Computed values

M'-YTaO4 (010) in No. 13, 5.4-Å-thick slab / vdW-DF2 (remark: doubtful: it includes the strain energy of another functional's geometry) / surface formation energy: 0.68 J/m²
FeTi2S4 (001) in No. 12, 5.0-Å-thick slab / DFT (LDA) (remark: doubtful) / surface formation energy: 1.83 J/m²
Al2CS (11-20) in No. 160, 8.5-Å-thick slab / DFT-r2SCAN (remark: doubtful: it includes the strain energy of another functional's geometry) / surface formation energy: 1.19 J/m²
ordered Sr0.5Ca0.5F2 (101) in No. 123, 6.5-Å-thick slab / DFT-PBEsol / surface formation energy: 0.37 J/m²
BaSrZrTiO6 (100) in No. 82, 5.7-Å-thick slab / DFT-PBEsol / surface formation energy: 0.93 J/m²
TiSiC2 (11-20) in No. 160, 6.4-Å-thick slab / PET-MAD-S 1.6 (machine-learned potential) / surface formation energy: 2.10 J/m²
ScH2Cl in P6/mmm, (11-20) surface, 7.1 Å film / DFT-r2SCAN (remark: doubtful: it includes the strain energy of another functional's geometry) / surface formation energy: 0.50 J/m²
LiP5 (100) in No. 33, 10.5-Å-thick slab / DFT-PBE / surface formation energy: 0.63 J/m²
InGa2As3 (100) in No. 119, 4.2-Å-thick slab / rVV10 / surface formation energy: 0.55 J/m²
ordered K0.5Rb0.5Au (110) in No. 225, 14.5-Å-thick slab / r2SCAN+rVV10 (remark: doubtful: it includes the strain energy of another functional's geometry) / surface formation energy: 0.30 J/m²
TiZnTe4 (100) in No. 10, 11.8-Å-thick slab / PET-OMAD-S (machine-learned potential) / surface formation energy: 0.03 J/m²
pyrite-type RhSe2 in Pa-3, (001) surface, 12.2 Å film / rev-vdW-DF2 (remark: doubtful: it includes the strain energy of another functional's geometry) / surface formation energy: 0.69 J/m²
InAlO3 (10-10) in No. 194, 11.3-Å-thick slab / DFT-r2SCAN / surface formation energy: 1.17 J/m²
Zn2PI in R3m, (11-20) surface, 6.0 Å film / PET-MAD-S 1.6 (machine-learned potential) / surface formation energy: 0.38 J/m²
Pb2SnSe2Te (100) in No. 44, 4.4-Å-thick slab / PET-OMat-S (machine-learned potential) / surface formation energy: 0.16 J/m²
ordered Sn0.5Ge0.5O2 (010) in No. 65, 6.6-Å-thick slab / SCAN (remark: doubtful: it includes the strain energy of another functional's geometry) / surface formation energy: 1.21 J/m²
PbBi (110) in No. 123, 10.0-Å-thick slab / DFT-r2SCAN / surface formation energy: 0.34 J/m²
TiCoSi (100) in No. 62, 6.1-Å-thick slab / DFT-r2SCAN (remark: doubtful: it includes the strain energy of another functional's geometry) / surface formation energy: 2.78 J/m²
Ga2AlP3 (100) in No. 44, 7.7-Å-thick slab / SCAN (remark: doubtful: it includes the strain energy of another functional's geometry) / surface formation energy: 0.96 J/m²
MgCdAsCl in P3m1, (11-20) surface, 6.6 Å film / DFT-PBEsol / surface formation energy: 0.30 J/m²
B4N2PAs (11-20) in No. 156, 7.4-Å-thick slab / DFT (LDA) (remark: doubtful: it includes the strain energy of another functional's geometry) / surface formation energy: -0.11 J/m²
alpha-SrSi2 (001), 8.1-Å-thick slab / revTPSS (remark: doubtful: it includes the strain energy of another functional's geometry) / surface formation energy: 0.91 J/m²
chalcopyrite CdGeAs2 (110), 6.4-Å-thick slab / PW91 (remark: doubtful: it includes the strain energy of another functional's geometry) / surface formation energy: 0.54 J/m²
CaMgS2 (10-10) in No. 166, 6.7-Å-thick slab / MACE-MPA-0 (machine-learned potential) / surface formation energy: 0.87 J/m²
β-Li5AlO4 (010), 9.6-Å-thick slab / TPSS (remark: doubtful: it includes the strain energy of another functional's geometry) / surface formation energy: 0.95 J/m²
Fe5Co (010) in No. 65, 4.0-Å-thick slab / MEAM (force field) / surface formation energy: 2.31 J/m²
B-phase VO2 (100), 17.2-Å-thick slab / DFT-PBE / surface formation energy: 0.74 J/m²
chalcopyrite CuInS2 in I-42d, (110) surface, 9.9 Å film / DFT (LDA) (remark: doubtful: it includes the strain energy of another functional's geometry) / surface formation energy: 0.59 J/m²
theta-Al2Cu (100), 15.2-Å-thick slab / PET-OMat-S (machine-learned potential) / surface formation energy: 1.23 J/m²
FeSi-type CoSi (001), 6.6-Å-thick slab / PET-OMAD-S+D3(BJ) (machine-learned potential) / surface formation energy: 3.09 J/m²
TaVRu2 (110) in No. 123, 4.1-Å-thick slab / DFT-r2SCAN / surface formation energy: 2.75 J/m²
Li2NbBiO6 in R-3, (11-20) surface, 7.9 Å film / DFT-PBE / surface formation energy: 0.91 J/m²